Computed values

Na3Cd2USe6 [C2/m] was studied in r2SCAN+rVV10, where its average volume per atom equals 24.1 Å³/atom.